Relaxed structures from a DFT study of As substituting for Si at the metastable form of the coincidence interface of tetragonal MoSi2(110) with O-terminated α-quartz SiO2(0001)

They can include metastable forms and reference structures, such as a clean host or a free molecule. Learned potentials proposed many of the starting structures, and made any amorphous part.

A periodic cell (AsMo47O84Si128), relaxed in r2SCAN with the first 48 atoms held:
260
Lattice="13.5521 0 0 6.7438 11.755 0 -0.3492 -0.0214 22.9423" pbc="T T T"
Si 16.511 5.204 0.283
Si 14.201 8.97 0.311
Si 11.928 5.315 0.405
Si 16.348 10.415 0.366
Si 7.39 2.471 0.475
Si 7.372 5.053 0.524
Si 7.349 10.39 0.49
Si 11.913 10.464 0.505
Si 9.685 6.475 0.552
Si 2.932 2.704 0.697
Mo 14.153 3.912 0.733
Mo 16.514 7.814 0.707
Mo 9.684 11.626 0.666
Mo 9.665 3.846 0.772
Si 14.214 6.468 0.814
Mo 7.365 7.794 0.77
Mo 11.899 7.837 0.845
Mo 18.674 11.575 0.752
Mo 14.141 11.664 0.805
Si 5.2 1.276 0.875
Si 9.543 1.252 0.949
Mo 5.162 3.832 0.851
Si 5.188 6.374 0.884
Si 9.77 9.127 0.893
Si 18.676 9.068 0.992
Si 13.552 1.611 1.136
Si 11.629 4.915 20.429
Si 16.412 6.561 20.674
Si 6.897 3.696 20.789
Si 12.889 10.057 20.752
Si 10.749 0.169 20.889
Si 2.037 1.526 20.91
O 11.441 3.391 20.943
Si 7.869 8.209 20.998
O 2.691 5.187 21.535
O 13.506 8.804 21.571
O 2.252 0.127 21.681
O 7.321 2.45 21.734
O 11.479 5.898 21.707
O 16.265 7.817 21.652
O 6.627 4.956 21.784
O 17.121 10.687 21.896
O 12.354 11.065 21.929
O 11.217 1.247 22.045
O 7.086 9.258 22.014
O 1.825 2.641 22.101
O 8.364 7.029 22.054
Si 11.406 2.902 22.54
Mo 1.796 1.877 2.919
Si 8.573 3.199 2.943
Si 10.803 4.495 2.888
Si 15.305 4.522 2.928
Si 15.348 7.139 2.95
Si 13.056 8.447 2.946
Si 8.547 11.029 2.92
Si 13.066 11.012 2.932
Si 17.544 11.027 2.92
Si 8.53 0.545 3.039
Si 4.025 0.555 2.973
Mo 6.287 1.883 3.044
Mo 10.831 1.865 3.022
Si 4.045 3.221 2.996
Si 13.045 3.3 2.959
Si 6.3 4.474 2.958
Mo 4.031 5.824 3.045
Mo 8.553 5.819 2.972
Mo 13.07 5.834 2.995
Si 6.308 7.108 3.007
Si 10.818 7.124 2.974
Si 8.51 8.403 2.964
Si 17.529 8.413 3.05
Mo 6.291 9.721 3.046
Mo 15.322 9.722 3.047
Si 13.066 0.466 3.1
Mo 10.784 9.738 3.052
Si 5.187 1.238 5.218
Si 0.666 1.251 5.246
Si 9.717 1.253 5.238
Si 2.891 2.539 5.223
Mo 14.2 3.841 5.231
Mo 9.693 3.85 5.248
Si 7.444 5.158 5.224
Si 11.941 5.161 5.244
Si 9.661 6.443 5.214
Si 5.146 6.451 5.239
Si 14.174 6.46 5.219
Si 9.677 9.072 5.231
Si 14.198 9.085 5.231
Si 16.427 10.372 5.245
Mo 9.648 11.701 5.243
Si 7.436 2.546 5.256
Si 11.939 2.55 5.253
Mo 5.167 3.849 5.259
Si 2.897 5.159 5.256
Mo 7.417 7.757 5.266
Mo 11.934 7.761 5.256
Mo 16.441 7.768 5.288
Si 5.163 9.073 5.257
Si 7.412 10.358 5.268
Si 11.927 10.37 5.262
Mo 14.184 11.686 5.275
Mo 18.699 11.683 5.277
Si 4.034 0.575 7.46
Si 8.573 0.605 7.494
Si 13.052 0.585 7.522
Mo 1.768 1.898 7.489
Mo 6.315 1.89 7.506
Mo 10.813 1.906 7.509
Si 4.05 3.208 7.489
Si 8.588 3.206 7.548
Si 6.293 4.494 7.511
Si 15.324 4.491 7.546
Mo 4.025 5.815 7.503
Mo 8.56 5.795 7.523
Mo 13.07 5.795 7.524
Si 6.295 7.104 7.525
Si 10.817 7.112 7.478
Si 15.315 7.129 7.495
Si 8.541 8.402 7.524
Si 13.084 8.432 7.535
Si 17.582 8.419 7.527
Mo 6.281 9.701 7.497
Mo 10.793 9.712 7.489
Si 8.527 11.022 7.51
Si 13.046 11.033 7.525
Si 17.584 11.047 7.53
Si 13.062 3.189 7.57
Si 10.817 4.477 7.577
Mo 15.289 9.728 7.571
Mo 5.151 3.846 9.641
Si 0.629 1.221 9.716
Si 5.103 1.252 9.659
Si 2.928 2.459 9.676
Si 9.7 6.463 9.724
Si 14.224 6.48 9.719
Mo 7.437 7.713 9.735
Mo 12.002 7.789 9.736
Mo 16.416 7.84 9.739
Si 16.412 10.473 9.718
Mo 9.603 11.659 9.659
Mo 14.106 11.702 9.737
Mo 18.714 11.714 9.693
Si 9.8 1.29 9.782
Si 7.37 2.576 9.781
Mo 14.296 3.812 9.836
Mo 9.724 3.865 9.84
Si 7.463 5.115 9.763
Si 12.041 5.074 9.809
Si 2.978 5.211 9.797
Si 5.124 6.437 9.771
Si 5.217 9.113 9.798
Si 9.695 9.065 9.804
Si 7.38 10.32 9.769
Si 11.844 10.381 9.764
Mo 14.192 9.149 10.426
Mo 12.008 2.451 10.799
Si 6.665 0.538 11.946
O 9.859 3.733 11.968
Si 15.501 3.823 11.967
Si 7.507 6.78 11.967
Si 16.63 8.656 11.971
Si 12.279 7.503 12.074
As 9.151 11.576 12.178
O 3.378 3.093 12.419
O 5.291 1.2 12.554
O 12.444 1.87 12.588
O 9.536 9.826 12.565
O 7.321 11.502 12.576
O 15.436 9.597 12.675
O 8.55 5.881 12.842
O 13.544 6.822 12.832
O 6.129 6.751 12.878
O 17.906 8.815 12.973
O 7.57 0.225 13.264
Si 9.3 4.474 13.275
O 15.199 4.764 13.255
O 11.264 7.915 13.27
Si 4.442 2.32 13.4
Si 13.322 0.825 13.493
Si 5.394 7.862 13.8
Si 10.353 9.166 13.781
Si 14.286 5.914 13.944
Si 15.094 10.694 13.872
O 5.559 3.332 13.98
O 8.199 3.598 14.14
O 10.543 4.853 14.258
O 0.889 1.651 14.363
O 6.565 8.783 14.429
O 12.298 0.061 14.503
O 11.397 10.222 14.452
O 3.599 1.658 14.601
O 16.445 11.203 14.555
O 15.321 6.883 14.73
O 13.158 5.219 14.845
O 9.274 8.588 14.822
O 4.476 7.101 14.882
O 14.058 9.972 14.87
Si 6.828 3.434 14.999
Si 2.166 1.665 15.366
Si 11.651 5.004 15.416
Si 17.75 11.593 15.443
Si 7.798 8.571 15.468
Si 12.588 10.122 15.556
Si 16.638 6.906 15.688
O 6.558 4.725 15.927
O 6.854 2.114 15.956
O 7.609 7.131 16.124
O 2.091 3.038 16.196
O 2.162 0.37 16.33
O 10.696 1.19 16.279
O 11.716 3.656 16.305
O 11.288 6.307 16.307
O 3.204 5.477 16.409
O 12.343 8.785 16.405
O 12.557 11.464 16.441
O 17.996 10.349 16.456
O 7.733 9.743 16.554
O 16.461 8.163 16.691
Si 7.15 5.833 16.935
Si 6.422 1.053 17.109
Si 11.155 2.439 17.205
Si 2.503 4.243 17.179
Si 11.838 7.501 17.244
Si 8.367 10.989 17.343
Si 17.23 9.354 17.489
O 8.487 5.239 17.613
O 14.669 4.78 17.8
O 7.772 0.637 17.921
O 9.867 2.99 18.021
O 5.989 6.263 17.974
O 5.264 1.654 18.078
O 13.132 6.983 18.058
O 12.33 1.933 18.207
O 10.606 7.999 18.175
O 7.147 11.573 18.207
O 3.58 3.718 18.253
O 16.119 10.229 18.29
O 9.599 10.477 18.266
O 4.801 8.659 18.433
Si 9.246 4.327 18.698
Si 14.049 5.882 18.805
Si 15.218 11.392 18.987
Si 13.13 0.855 19.11
Si 4.431 2.629 19.085
Si 5.447 7.311 19.088
Si 10.239 9.258 19.127
O 10.467 5.192 19.329
O 15.276 6.631 19.519
O 8.141 3.941 19.799
O 13.103 5.07 19.818
O 11.615 9.709 19.826
O 14.032 10.734 19.848
O 9.471 0.497 19.957
O 3.354 1.822 19.996
O 5.525 3.392 19.992
O 4.325 6.57 19.962
O 6.757 7.705 19.962
O 18.798 11.725 19.959
O 0.661 1.598 20.053
O 9.142 8.804 20.233

A slab (AsMo47O84Si128, net moment 3.6 μB), relaxed in r2SCAN with the first 48 atoms held:
260
Lattice="13.5521 0 0 6.7438 11.755 0 0 0 35.91" pbc="T T F"
Si 11.629 4.915 14.984
Si 16.412 6.561 15.229
Si 6.897 3.696 15.343
Si 12.889 10.057 15.307
Si 10.749 0.169 15.443
Si 2.037 1.526 15.464
O 11.441 3.391 15.498
Si 7.869 8.209 15.552
O 16.243 5.187 16.089
O 13.506 8.804 16.125
O 2.252 0.127 16.235
O 16.265 7.817 16.206
O 7.321 2.45 16.288
O 6.627 4.956 16.338
O 11.479 5.898 16.261
O 17.121 10.687 16.451
O 12.354 11.065 16.483
O 11.217 1.247 16.599
O 8.364 7.029 16.608
O 7.086 9.258 16.568
O 1.825 2.641 16.655
Si 11.406 2.902 17.094
Si 16.162 5.183 17.779
Si 13.852 8.949 17.808
Si 11.579 5.293 17.901
Si 15.999 10.393 17.863
Si 7.041 2.45 17.971
Si 7.023 5.032 18.02
Si 9.335 6.453 18.048
Si 6.999 10.368 17.986
Si 11.564 10.442 18.001
Si 2.583 2.683 18.193
Mo 13.804 3.891 18.23
Mo 16.165 7.792 18.203
Mo 9.335 11.605 18.162
Mo 18.325 11.553 18.248
Mo 4.813 3.811 18.348
Mo 9.316 3.824 18.268
Si 13.864 6.447 18.31
Mo 7.016 7.773 18.266
Mo 11.55 7.816 18.341
Mo 13.792 11.643 18.301
Si 9.194 1.23 18.445
Si 4.851 1.255 18.372
Si 4.839 6.353 18.38
Si 9.421 9.106 18.389
Si 18.327 9.046 18.489
Si 13.203 1.589 18.633
O 3.884 2.498 6.499
O 10.235 9.238 6.722
O 4.847 1.262 6.788
O 8.734 5.082 6.783
O 5.33 7.552 6.796
O 12.91 1.064 6.859
O 15.032 11.205 6.993
O 15.056 5.23 7.103
O 7.735 10.996 7.831
Si 4.484 2.3 7.989
O 8.229 6.04 7.982
O 17.543 9.39 7.968
Si 13.52 0.511 8.24
Si 9.96 9.831 8.201
O 15.642 4.262 8.25
Si 9.051 4.679 8.317
Si 5.044 8.121 8.28
O 9.098 11.271 8.27
O 16.186 9.049 8.381
Si 15.354 10.522 8.403
O 5.635 3.255 8.569
Si 14.589 5.441 8.641
O 10.538 4.723 8.888
O 6.377 8.696 8.984
O 9.104 8.714 9.006
O 11.325 10.263 8.961
O 12.277 0.007 9.149
O 14.402 1.548 9.117
O 8.249 3.498 9.057
O 13.102 5.116 9.102
O 3.6 1.773 9.21
O 14.003 10.098 9.202
O 4.311 7.109 9.309
O 16.296 11.525 9.265
O 15.155 6.665 9.515
Si 6.761 3.431 9.706
Si 7.73 8.614 9.85
Si 11.732 4.974 9.937
Si 2.19 1.687 9.991
Si 12.584 10.152 9.962
Si 17.696 11.65 10.051
Si 16.59 6.887 10.261
O 6.504 4.809 10.51
O 7.721 7.205 10.642
O 6.72 2.172 10.708
O 2.066 3.1 10.77
O 11.421 6.328 10.763
O 12.42 8.806 10.841
O 10.794 1.248 10.925
O 11.858 3.713 10.941
O 7.771 9.835 10.922
O 17.889 10.364 11.033
O 12.562 11.433 10.961
O 2.283 0.479 11.075
O 3.319 5.498 11.051
O 16.435 8.123 11.303
Si 7.166 5.937 11.452
Si 6.375 0.978 11.726
Si 11.922 7.546 11.7
Si 11.227 2.505 11.811
Si 2.563 4.261 11.754
Si 8.367 10.994 11.862
Si 17.18 9.344 12.06
O 8.473 5.296 12.172
O 14.734 4.814 12.392
O 7.763 0.603 12.495
O 6.015 6.387 12.495
O 9.907 3.07 12.575
O 13.177 7.021 12.58
O 10.684 8.015 12.656
O 7.104 11.533 12.725
O 5.237 1.488 12.77
O 3.619 3.656 12.811
O 9.53 10.407 12.838
O 12.354 1.99 12.863
O 16.081 10.186 12.914
O 18.323 8.71 13.033
Si 9.235 4.379 13.247
Si 14.056 5.913 13.349
Si 5.429 7.357 13.64
Si 15.216 11.385 13.561
Si 13.136 0.826 13.657
Si 4.445 2.578 13.665
Si 10.252 9.216 13.65
O 10.439 5.234 13.93
O 15.244 6.667 14.124
O 13.087 5.095 14.349
O 8.138 3.957 14.356
O 11.606 9.699 14.395
O 9.471 0.506 14.527
O 4.319 6.571 14.508
O 14.038 10.762 14.459
O 18.806 11.71 14.535
O 14.227 1.551 14.611
O 3.371 1.828 14.618
O 5.531 3.379 14.558
O 6.722 7.722 14.56
O 9.173 8.722 14.779
Mo 1.442 1.856 20.424
Si 8.218 3.175 20.434
Si 10.45 4.474 20.378
Si 14.953 4.501 20.421
Si 14.995 7.119 20.444
Si 12.706 8.432 20.437
Si 8.194 11.011 20.417
Si 12.713 10.994 20.431
Si 17.192 11.009 20.417
Si 3.675 0.537 20.474
Si 8.175 0.526 20.536
Mo 10.477 1.846 20.519
Mo 5.933 1.86 20.546
Si 3.692 3.2 20.492
Si 12.69 3.278 20.451
Si 5.946 4.451 20.456
Mo 3.68 5.803 20.535
Mo 8.199 5.799 20.471
Mo 12.716 5.816 20.492
Si 5.955 7.088 20.5
Si 10.464 7.106 20.465
Si 8.158 8.385 20.459
Si 17.176 8.395 20.544
Mo 5.942 9.704 20.54
Mo 14.969 9.705 20.539
Si 12.713 0.451 20.599
Mo 10.431 9.722 20.553
Si 4.828 1.217 22.728
Si 9.358 1.225 22.717
Si 13.863 1.235 22.742
Si 2.54 2.523 22.719
Mo 9.337 3.822 22.745
Mo 13.844 3.822 22.726
Si 7.08 5.136 22.716
Si 11.588 5.147 22.728
Si 16.097 5.14 22.743
Si 4.792 6.43 22.728
Si 9.305 6.426 22.696
Si 13.824 6.451 22.714
Mo 11.579 7.754 22.743
Si 9.319 9.057 22.727
Si 13.846 9.066 22.725
Si 18.362 9.055 22.74
Si 16.079 10.352 22.738
Si 7.072 2.519 22.761
Si 11.583 2.527 22.769
Mo 4.811 3.822 22.756
Mo 7.058 7.742 22.76
Mo 16.094 7.743 22.767
Si 7.059 10.345 22.763
Si 11.579 10.361 22.764
Mo 9.292 11.684 22.753
Mo 13.827 11.672 22.785
Mo 18.343 11.668 22.773
Si 10.452 7.11 24.929
Si 3.672 0.539 24.979
Si 12.702 0.544 25.029
Si 8.211 0.579 25.031
Mo 1.426 1.878 24.992
Mo 5.936 1.868 25.028
Si 3.684 3.183 25.031
Si 8.217 3.189 24.999
Si 5.908 4.462 25.002
Si 10.455 4.495 25.025
Si 14.961 4.498 25.005
Mo 3.668 5.788 24.978
Mo 8.19 5.786 24.992
Mo 12.705 5.811 24.986
Si 5.943 7.077 25.017
Si 14.972 7.135 25.017
Si 8.18 8.37 25.021
Si 12.731 8.428 25.043
Si 17.235 8.41 24.984
Mo 5.932 9.692 24.992
Mo 10.428 9.703 24.984
Mo 14.974 9.715 25.002
Si 8.172 11.002 25.023
Si 17.218 11.01 25.044
Mo 10.478 1.883 25.059
Si 12.701 3.203 25.076
Si 12.713 10.997 25.064
Si 13.792 1.395 27.144
Si 2.592 2.333 27.223
Si 7.102 2.561 27.245
Mo 4.772 3.779 27.235
Mo 9.353 3.864 27.202
Mo 13.891 3.909 27.213
Si 7.006 5.031 27.21
Si 4.78 6.418 27.239
Si 9.414 6.45 27.185
Mo 7.079 7.617 27.232
Mo 11.579 7.779 27.189
Mo 16.137 7.804 27.181
Si 7.04 10.113 27.24
Mo 9.216 11.598 27.206
Mo 13.806 11.683 27.231
Mo 18.367 11.667 27.239
Si 4.746 1.098 27.259
Si 11.646 5.166 27.328
Si 16.147 5.303 27.254
Si 13.902 6.469 27.286
Si 9.349 9.019 27.267
Si 18.393 8.994 27.265
Si 11.476 10.348 27.306
Si 16.062 10.408 27.268
Si 9.36 1.226 27.426
Mo 11.544 2.557 27.517
Mo 13.803 9.132 27.596
Si 7.081 11.714 28.926
Si 2.486 3.782 28.968
Si 8.145 5.901 29.046
As 5.89 1.882 29.143
Si 12.745 7.28 29.327
Si 14.978 7.769 29.385

A slab (AsMo47O84Si128, net moment 3.6 μB), relaxed in r2SCAN with the first 48 atoms held:
260
Lattice="13.5521 0 0 6.7438 11.755 0 0 0 35.91" pbc="T T F"
Si 11.629 4.915 14.984
Si 16.412 6.561 15.229
Si 6.897 3.696 15.343
Si 12.889 10.057 15.307
Si 10.749 0.169 15.443
Si 2.037 1.526 15.464
O 11.441 3.391 15.498
Si 7.869 8.209 15.552
O 16.243 5.187 16.089
O 13.506 8.804 16.125
O 2.252 0.127 16.235
O 16.265 7.817 16.206
O 7.321 2.45 16.288
O 6.627 4.956 16.338
O 11.479 5.898 16.261
O 17.121 10.687 16.451
O 12.354 11.065 16.483
O 11.217 1.247 16.599
O 8.364 7.029 16.608
O 7.086 9.258 16.568
O 1.825 2.641 16.655
Si 11.406 2.902 17.094
Si 16.162 5.183 17.779
Si 13.852 8.949 17.808
Si 11.579 5.293 17.901
Si 15.999 10.393 17.863
Si 7.041 2.45 17.971
Si 7.023 5.032 18.02
Si 9.335 6.453 18.048
Si 6.999 10.368 17.986
Si 11.564 10.442 18.001
Si 2.583 2.683 18.193
Mo 13.804 3.891 18.23
Mo 16.165 7.792 18.203
Mo 9.335 11.605 18.162
Mo 18.325 11.553 18.248
Mo 4.813 3.811 18.348
Mo 9.316 3.824 18.268
Si 13.864 6.447 18.31
Mo 7.016 7.773 18.266
Mo 11.55 7.816 18.341
Mo 13.792 11.643 18.301
Si 9.194 1.23 18.445
Si 4.851 1.255 18.372
Si 4.839 6.353 18.38
Si 9.421 9.106 18.389
Si 18.327 9.046 18.489
Si 13.203 1.589 18.633
O 3.881 2.501 6.499
O 10.237 9.238 6.723
O 4.845 1.266 6.786
O 8.738 5.083 6.782
O 5.329 7.555 6.795
O 12.909 1.067 6.859
O 15.032 11.206 6.994
O 15.058 5.229 7.105
O 7.735 10.998 7.83
Si 4.482 2.303 7.989
O 8.232 6.042 7.98
O 17.543 9.392 7.97
Si 13.52 0.512 8.24
Si 9.96 9.832 8.201
O 15.643 4.261 8.253
Si 9.052 4.679 8.316
Si 5.044 8.123 8.28
O 9.097 11.272 8.27
O 16.186 9.05 8.382
Si 15.354 10.523 8.403
O 5.633 3.258 8.568
Si 14.59 5.442 8.642
O 10.537 4.721 8.89
O 6.377 8.697 8.984
O 9.104 8.716 9.006
O 11.325 10.266 8.962
O 12.277 0.007 9.148
O 14.402 1.548 9.117
O 8.248 3.499 9.056
O 13.102 5.117 9.102
O 3.6 1.774 9.21
O 14.003 10.1 9.202
O 4.312 7.109 9.308
O 16.296 11.525 9.266
O 15.156 6.666 9.515
Si 6.76 3.431 9.706
Si 7.73 8.614 9.85
Si 11.732 4.973 9.938
Si 2.19 1.686 9.991
Si 12.584 10.152 9.962
Si 17.696 11.651 10.051
Si 16.591 6.887 10.26
O 6.504 4.807 10.512
O 7.721 7.203 10.639
O 6.719 2.17 10.705
O 2.066 3.099 10.772
O 11.419 6.328 10.764
O 12.419 8.804 10.839
O 10.794 1.249 10.925
O 11.861 3.713 10.942
O 7.771 9.833 10.925
O 3.32 5.497 11.05
O 17.889 10.365 11.033
O 12.563 11.431 10.964
O 2.283 0.478 11.073
O 16.437 8.123 11.303
Si 7.166 5.938 11.452
Si 6.375 0.979 11.725
Si 11.921 7.546 11.7
Si 11.227 2.506 11.811
Si 2.562 4.262 11.754
Si 8.366 10.994 11.862
Si 17.18 9.345 12.06
O 8.472 5.299 12.175
O 14.733 4.816 12.389
O 7.762 0.606 12.497
O 6.014 6.391 12.492
O 9.907 3.072 12.573
O 13.175 7.023 12.581
O 10.683 8.016 12.655
O 7.104 11.534 12.724
O 5.235 1.491 12.768
O 3.617 3.659 12.814
O 9.529 10.408 12.839
O 12.353 1.99 12.864
O 16.08 10.187 12.912
O 18.322 8.712 13.035
Si 9.235 4.38 13.247
Si 14.056 5.914 13.349
Si 5.428 7.359 13.64
Si 15.215 11.386 13.56
Si 13.136 0.827 13.657
Si 4.444 2.579 13.665
Si 10.251 9.217 13.651
O 10.439 5.234 13.931
O 15.244 6.667 14.124
O 13.086 5.095 14.348
O 8.138 3.957 14.356
O 11.607 9.699 14.395
O 9.471 0.506 14.526
O 4.319 6.571 14.508
O 14.038 10.762 14.459
O 18.806 11.71 14.535
O 14.227 1.552 14.611
O 3.371 1.828 14.618
O 5.53 3.379 14.559
O 6.722 7.722 14.56
O 9.173 8.722 14.78
Mo 1.443 1.856 20.423
Si 8.217 3.176 20.432
Si 10.451 4.476 20.377
Si 14.955 4.503 20.421
Si 14.996 7.119 20.446
Si 12.707 8.432 20.438
Si 8.195 11.011 20.417
Si 12.713 10.994 20.432
Si 17.191 11.009 20.417
Si 3.675 0.537 20.473
Si 8.174 0.524 20.535
Mo 10.476 1.849 20.517
Mo 5.932 1.86 20.545
Si 3.693 3.2 20.492
Si 12.691 3.279 20.45
Si 5.945 4.451 20.458
Mo 3.679 5.804 20.537
Mo 8.198 5.799 20.472
Mo 12.717 5.817 20.492
Si 5.954 7.087 20.5
Si 10.466 7.106 20.466
Si 8.159 8.385 20.458
Si 17.175 8.394 20.546
Mo 5.943 9.702 20.54
Mo 14.969 9.703 20.541
Si 12.713 0.45 20.597
Mo 10.431 9.721 20.553
Si 4.828 1.217 22.725
Si 9.358 1.223 22.712
Si 13.864 1.234 22.739
Si 2.542 2.524 22.719
Mo 9.338 3.825 22.742
Mo 13.845 3.825 22.727
Si 7.079 5.137 22.72
Si 11.589 5.15 22.727
Si 16.101 5.14 22.75
Si 4.793 6.428 22.731
Si 9.307 6.428 22.697
Si 13.825 6.453 22.716
Mo 11.58 7.755 22.745
Si 9.32 9.056 22.727
Si 13.846 9.066 22.73
Si 18.36 9.056 22.739
Si 16.076 10.352 22.743
Si 7.071 2.517 22.754
Si 11.585 2.526 22.763
Mo 4.809 3.825 22.757
Mo 7.059 7.739 22.76
Mo 16.096 7.74 22.775
Si 7.059 10.346 22.758
Si 11.58 10.359 22.766
Mo 9.293 11.683 22.751
Mo 13.826 11.671 22.784
Mo 18.341 11.669 22.766
Si 10.45 7.112 24.93
Si 3.671 0.537 24.978
Si 12.704 0.544 25.021
Si 8.208 0.583 25.034
Mo 1.428 1.877 24.986
Mo 5.936 1.869 25.019
Mo 10.484 1.873 25.045
Si 3.689 3.178 25.041
Si 8.223 3.186 24.986
Si 5.919 4.451 25
Si 10.46 4.494 25.016
Si 14.963 4.501 25.01
Mo 3.679 5.775 25.001
Mo 8.193 5.784 25.001
Mo 12.706 5.815 24.988
Si 5.94 7.084 25.017
Si 14.975 7.138 25.027
Si 8.175 8.377 25.017
Si 17.232 8.409 24.988
Mo 5.926 9.703 24.977
Mo 10.426 9.7 24.987
Mo 14.968 9.723 25.017
Si 8.17 11 25.017
Si 17.216 11.011 25.044
Si 12.708 3.205 25.062
Si 12.73 8.43 25.056
Si 12.709 11 25.07
Si 13.789 1.397 27.134
Si 4.744 1.091 27.227
Si 2.573 2.333 27.222
Si 7.124 2.558 27.213
Mo 9.37 3.847 27.169
Mo 13.888 3.911 27.208
Si 6.998 5.059 27.221
Si 9.407 6.444 27.226
Mo 7.064 7.646 27.18
Mo 11.576 7.778 27.196
Mo 16.138 7.808 27.194
Si 18.401 8.988 27.239
Si 7.042 10.122 27.228
Mo 9.208 11.601 27.199
Mo 18.372 11.667 27.241
Mo 4.792 3.743 27.287
Si 11.641 5.172 27.317
Si 16.154 5.317 27.274
Si 4.801 6.41 27.27
Si 13.899 6.475 27.288
Si 9.324 9.005 27.279
Si 11.455 10.338 27.315
Si 16.058 10.413 27.275
Mo 13.797 11.719 27.257
Si 9.368 1.226 27.428
Mo 11.54 2.563 27.476
Mo 13.796 9.132 27.632
Si 7.092 11.719 28.921
Si 2.476 3.783 28.966
Si 5.884 1.899 29.085
As 8.19 5.773 29.103
Si 12.748 7.263 29.334
Si 14.976 7.786 29.407
